Computed values

Q: What does evGW@r²SCAN give for B1 magnesium sulphide?
A: The calculated bandgap is 5.03 eV.

Task: estimate the DFT-HSE06 result for AlCd4Hf5 [P4/mmm] ((001) plane strained biaxially by +1.5%).
Answer: calculated bandgap 0.00 eV

Task: estimate the DFT-r2SCAN result for NiFe7 [Cmmm].
Answer: calculated bandgap 0.00 eV

Q: What does DFT-PBEsol give for ZnCu2GeTe4 [I-4] (+1% [001] uniaxial strain)?
A: The calculated bandgap is 0.00 eV.

Q: What does DFT-HSE06 give for Ce2N2Cl5 [Cmmm]?
A: The calculated bandgap is 0.00 eV.

Task: estimate the BEEF-vdW result for Mg2HfZrRh2Ga2 [P-4m2] (P-4m2 order with 100% unlike pairs).
Answer: calculated bandgap 0.00 eV

Q: What does DFT-PBEsol give for ordered BaCaZn0.5Cd0.5 [Amm2]?
A: The calculated bandgap is 0.00 eV.

Task: estimate the HISS+SOC result for Pt3OsY2Si4 [P-4m2] ((001) plane strained biaxially by +2.4%).
Answer: calculated bandgap 0.00 eV